Computed values

crystal & space group & case & method & remark & result & measured \\
\hline
Fe3CoPd4 & C2/m & neutral Pd-on-Co antisite, 32-atom cell & DFT (PBEsol) & - & mean outward shift of the defect site's first shell of neighbours 0.043 Å; largest shift of a host atom 0.048 Å & - \\
monoclinic Hf$_2$Ti$_4$In$_3$ & C2/m, monoclinic & In$_\text{Ti}^{×}$ (next to 2 Hf, 4 In and 6 Ti), 27-atom supercell, referenced to the pure elements & MACE-MPA-0 (machine-learned potential) & - & formation energy 0.11 eV & - \\
tetragonal Y$_4$HfN$_5$ & I4/m, tetragonal & B$_\text{N}$ (next to 2 Hf and 4 Y), 1 out of 15 & BEEF-vdW & - & density of states within about 0.4 eV of the Fermi level 0.128 states/eV per atom & - \\
Ga3AlN2P2 & Amm2 & Zn substituting for Ga (site 1 of 2), 1 in 18 & r2SCAN meta-GGA & - & substitution energy 0.79 eV & - \\
tetragonal Rh$_2$NiGa$_3$ & P4/mmm, tetragonal & Zn$_\text{Ga}$ (14-fold site), 1 out of 12 & DFT (PBEsol) & - & substitution energy 0.09 eV & - \\
monoclinic Mg$_4$SnSe$_2$STe$_2$ & Pm, monoclinic & - & SevenNet-0 (machine-learned potential) & - & volume 23.9 Å³ per atom & - \\
tetragonal Ti$_3$Sb & I4/mcm, tetragonal & (101)-oriented surface, 7.0 Å thick layer & DFT-LDA & - & work function 3.41 eV & - \\
orthorhombic ScSbTe$_3$ & Pnma, orthorhombic & (010)-oriented surface, 6.3 Å thick layer & HSE06 hybrid DFT & - & calculated smallest direct gap 0.912 eV & - \\
chalcopyrite magnesium silicon phosphide & I-42d, tetragonal & Ru$_\text{Si}$, 1 out of 10 & r²SCANh & - & calculated widest gap near the Fermi level 1.351 eV; calculated gap between filled and empty levels 1.351 eV & undoped MgSiP2 (chalcopyrite, I-42d): band gap 2.03 eV \\
tetragonal Cu$_2$ZnBr$_4$ & P-42m, tetragonal & - & DSH & - & calculated band gap 4.06 eV & - \\
LuB2C & Pbam & (010) surface, 13.5 Å film & HISS & doubtful: it includes the strain energy of another functional's geometry & surface energy 3.26 J/m² & - \\
Y2RhPd & P4/mmm & Pt substituting for Pd, 1 in 8 & HSE06 hybrid DFT & - & substitution energy -0.67 eV & - \\
cubic IrSn$_2$ & Fm-3m, cubic & Ge$_\text{Sn}$, x_Ge = 3.12% & r2SCAN meta-GGA & - & lattice constant a 6.354 Å; mean distance from the doped site to its 4 nearest neighbours 2.660 Å; change in volume per atom -0.668 % & - \\
monoclinic In$_4$AlP$_2$Sb$_3$ & Cm, monoclinic & - & HSE06 hybrid DFT & - & formation energy -0.26 eV per atom & - \\
trigonal IrGe$_4$ & P3$_1$21, trigonal & Pd$_\text{Ge}$ (site 1 of 3), 1 out of 24 & r2SCAN meta-GGA & - & density of states within about 0.4 eV of the Fermi level 0.277 states/eV per atom & - \\
triclinic MgBe$_3$Cd$_2$Se$_6$ & P1, triclinic & - & DFT (PBEsol) & - & volume 21.6 Å³ per atom & - \\
Ga5Al3As4Sb4 & Cm & Hg substituting for Ga (site 4 of 5), 20% Hg & optB88-vdW & - & calculated gap between filled and empty levels 0.000 eV & - \\
tetragonal Rb$_2$InBr$_5$ & P4/mmm, tetragonal & - & r2SCAN meta-GGA & doubtful & hole mass (harmonic mean over directions) 1.179 m_e & - \\
cubic AlB$_3$N$_4$ & P-43m, cubic & V$_\text{B}^{×}$, periodic cell with 32 atoms & HSE06 hybrid DFT & - & calculated widest gap near the Fermi level 2.778 eV; calculated gap between filled and empty levels 0.829 eV; net spin moment of the cell 3 μB; largest spin moment on one atom 0.463 μB & - \\
orthorhombic Pt$_5$Zn$_6$ & Immm, orthorhombic & V$_\text{Zn}^{×}$ (13-fold site), periodic cell with 33 atoms & HSE06 hybrid DFT & - & density of states within about 0.4 eV of the Fermi level 0.201 states/eV per atom & - \\
BaRh2SnAs & I4mm & Zn substituting for As, 1 in 5 & r²SCAN+SOC & doubtful: it includes the strain energy of another functional's geometry & substitution energy 1.34 eV & - \\
chalcopyrite CuGaS2 & I-42d & Ge substituting for Ga, 1 in 8 & mBEEF & doubtful & net spin moment of the cell 0.110 μB; largest spin moment on one atom 0.019 μB & - \\
TaNiGa & P-6m2 & (11-20) surface, 10.3 Å film & optPBE-vdW & - & work function 4.86 eV & - \\
rhombohedral Mg$_2$Zn$_3$Se$_2$Te$_3$ & R3m, rhombohedral & (11-20)-oriented surface, 8.5 Å thick layer & HISS+SOC & - & electron affinity 3.19 eV & - \\
tetragonal Ba$_2$IrO$_4$ & I4/mmm, tetragonal & (100)-oriented surface, 8.0 Å thick layer & SevenNet-0 (machine-learned potential) & - & surface energy 0.59 J/m² & - \\
monoclinic Pd$_5$Sn & C2/m, monoclinic & (100)-oriented surface, 12.4 Å thick layer & r²SCAN+SOC & - & work function 4.58 eV & - \\
tetragonal SrInP & P4/nmm, tetragonal & - & HSE06 hybrid DFT & - & density of states within about 0.2 eV of the Fermi level 0.161 states/eV per atom & - \\
La2AsSe & I41/amd & - & MS1 & - & calculated band gap 0.00 eV & - \\
RhPd2Cu5 & I4/mmm & neutral Rh-on-Pd antisite, 32-atom cell, from the pure elements & optB88-vdW & doubtful: it includes the strain energy of another functional's geometry & formation energy 0.54 eV & - \\
orthorhombic Cs$_3$VO$_2$S$_2$ & Imm2, orthorhombic & - & DFT (PBEsol) & - & hole mass (harmonic mean over directions) 3.957 m_e & - \\
FrTl2In & P21/m & neutral Tl interstitial, 32-atom cell, from the pure elements & DFT (PBEsol) & - & formation energy 1.17 eV & - \\
monoclinic FeAsTe & P2$_1$/c, monoclinic & (010)-oriented surface, 9.1 Å thick layer & DFT (PBEsol) & - & work function 4.98 eV & - \\